First-principles data

Crystal & Symmetry & Method & Remark & Formation energy [eV per atom] \\
\hline
SrMg₂Au₂Si₂ & R3̄m & optB88-vdW & doubtful: it includes the strain energy of another functional's geometry & -0.52 \\
LaP2 & Fm-3m & r²SCAN & - & -0.38 \\